Calculated properties

At the ωB97M-V/SMD//B3LYP-D4 level, the aqueous cleavage of the Ge-Si bond of Ge(SiH3)(OH)2-SiH3 (a cluster model of SiGe) by HF2⁻ (no further explicit waters, etchant at 1 mol/L, associative path) (remark: this method missed its lab check; with so few waters the separated reactants lie too high, so the etchant seems too reactive; ωB97M-V's barriers for Ge and SiGe are far above those from measured etch rates) shows a gas-phase electronic part of the Gibbs energy barrier at 25 °C of -40.6 kJ/mol, a continuum solvation part of the Gibbs energy barrier at 25 °C of 119.4 kJ/mol, a zero-point part of the Gibbs energy barrier at 25 °C of 1.2 kJ/mol, a thermal enthalpy part of the Gibbs energy barrier at 25 °C of 1.6 kJ/mol and an entropic (-TΔS) part of the Gibbs energy barrier at 25 °C of 34.3 kJ/mol.
At the harmonic transition-state theory on RPBE//rev-vdW-DF2 level, CH₃CHC(O)CHCHC* → CH₂CHC(O)CHCHC* + H* on Rh(211) shows a log10 of the forward rate constant in s⁻¹ (200 °C) of 8.8, a log10 of the forward rate constant in s⁻¹ (300 °C) of 9.4, a log10 of the forward rate constant in s⁻¹ (400 °C) of 9.9 and a log10 of the backward rate constant in s⁻¹ (300 °C, per site at unit coverages) of 8.0.
According to r2SCAN+rVV10, the reaction SiH4(g) + H* → SiH3* + H2(g) (exchange with a surface group; the molecule's Si atom gives one of its own H atoms to the leaving group, and takes the surface's) at a surface Si atom on H-terminated Si(001)-(2×1) under −1.5% in-plane strain (cell cross-section 2.29 nm² parallel to the surface) (remark: not checked against measurements) has an adsorption energy before reaction (negative if bound) of -0.18 eV, a reaction energy (from the separated reactants to the separated products) of -0.16 eV, a reaction energy (from the separated reactants to the adsorbed products, before desorption) of -0.19 eV and a desorption energy of the gaseous product of 0.03 eV.
At the HSE06//r2SCAN+rVV10 level, the removal of one surface atom as GeBr4(g) on Br/Ge(100), coverage 7.8 Br nm⁻², adsorbed on the clean p(2×2) buckled-dimer reconstruction (simulation cell with a 1.28 nm² cross-section parallel to the surface) (remark: not checked against measurements; a rebuilt layer, which a real surface needn't reach; an upper bound) shows a removal energy (at the easiest site found, with any ligands taken from the surface) of 1.88 eV.
According to CCSD(T)//ωB97X-D3(BJ), gaseous SrF (name: strontium monofluoride) (remark: not checked against measurements) has a vertical ionization energy of 5.47 eV, an adiabatic ionization energy of 5.40 eV, a vertical electron affinity of 0.98 eV, an adiabatic electron affinity of 0.99 eV and an anion vertical detachment energy of 1.03 eV.
According to ωB97M-V/C-PCM//B3LYP-D4, Si-C bond breaking in the Si(OH)₃-CH₂SiH₃ model cluster for SiC or SiCO (etch species: HF₂⁻, solvent: water) (4 extra explicit H2O, [etchant] = 1 M, associative pathway) (remark: this method missed its lab check) has a Gibbs energy of the reactant complex relative to the separated reactants (25 °C) of 2.5 kJ/mol, a Gibbs energy of the first transition state relative to the separated reactants (Si-F forms, 25 °C) of 55.7 kJ/mol, a Gibbs energy of the intermediate relative to the separated reactants (adduct, 25 °C) of 31.7 kJ/mol, a Gibbs energy of the second transition state relative to the separated reactants (Si-C breaks and 3 H transfers, 25 °C) of 137.7 kJ/mol and a Gibbs energy of the product complex relative to the separated reactants (25 °C) of -83.8 kJ/mol.
At the HSE06 hybrid DFT level, substitutional Fe on the Ga site (Fe_Ga) in indium gallium zinc oxide (space group #10) (Ga and Zn ordered in rows, charge +1, spin 2, about Cs symmetry, nucleus: In with 6 O at 2.13 to 2.33 Å, 3.66 Å from the atom with the most spin, mean of 2 alike) (remark: the isotropic part lacks core polarization) shows an isotropic ¹¹⁵In hyperfine coupling a of 5.21 MHz and an axial ¹¹⁵In hyperfine coupling b (A∥ = a + 2b) of 0.73 MHz.
According to B2GP-PLYP-D3(BJ)//ωB97X-D3(BJ), gaseous MoH(CO) (name: carbonylhydridomolybdenum) (remark: not checked against measurements; spin-contaminated) has a vertical electron affinity of 0.59 eV.
According to B2GP-PLYP-D3(BJ)//ωB97X-D3(BJ), the gas-phase dissociative electron attachment e⁻ + HfI(NMe2)3 → HfI(NMe2)2⁻ + NMe2 (remark: not checked against measurements) has a thermochemical threshold energy at 0 K of 3.85 eV.
According to DD-PBE0 on HSE06 geometries, C at an interstitial site (Cᵢ) in quartz (silicon(IV) oxide) (space group #154) (charge -1, spin 1/2, about C1 symmetry, nucleus: O with 1 C at 1.33 Å and 1 Si at 1.84 Å, part of the defect, 1.33 Å from the atom with the most spin) (remark: the sign means little, as η is near 1) has a quadrupole coupling eQVzz/h of ¹⁷O of -9.65 MHz.
According to HSE06-D3(BJ)//r2SCAN+rVV10 with a CCSD(T) cluster correction, the reaction F* + H* → HF(g) (recombinative desorption) at two bonded surface atoms (Ge-F and Ge-H) on Si(110) surface with its remaining dangling bonds terminated by H (cell cross-section 1.25 nm² parallel to the surface) (remark: not checked against measurements) has a reaction energy (to the separated products) of 1.80 eV, a reaction energy (to the adsorbed products, before desorption) of 1.63 eV and a desorption energy of the gaseous product of 0.17 eV.
According to ωB97X-D3(BJ), gaseous TaF5(PH3)⁻ (doublet, anion of: pentafluoro(phosphine)tantalum) has a highest Hirshfeld spin population on one F atom of 0.06 and a Hirshfeld spin population on the phosphine ligand of 0.18.